First-principles data

- RuSi (Pm-3m, no. 221), Pt substituting for Ru: r²SCAN (remark: not checked against measurements) relative formation energy of Pt (most stable site = 0) under extreme Ru-rich conditions, at which a native defect forms at no energy cost 0.00 eV, relative formation energy of Pt (most stable site = 0) under extreme Si-rich conditions, at which a native defect forms at no energy cost 0.00 eV, relative formation energy of Pt (most stable site = 0) at chemical potentials midway between the two limits 0.00 eV
- AlRu (Pm-3m, no. 221), Pt substituting for Al: r²SCAN (remark: not checked against measurements) relative formation energy of Pt (most stable site = 0) under extreme Ru-rich conditions, at which a native defect forms at no energy cost 1.44 eV, relative formation energy of Pt (most stable site = 0) under extreme Al-rich conditions, at which a native defect forms at no energy cost 3.34 eV, relative formation energy of Pt (most stable site = 0) at chemical potentials midway between the two limits 2.39 eV